{"compound": "Sc3Ni2Al", "space_group": "P4/mmm", "method": "HSE", "formation energy [eV per atom]": -0.51}
{"compound": "CdAlF5", "space_group": "Immm", "method": "optB88-vdW", "remark": "doubtful: it includes the strain energy of another functional's geometry", "formation energy [eV per atom]": -3.15}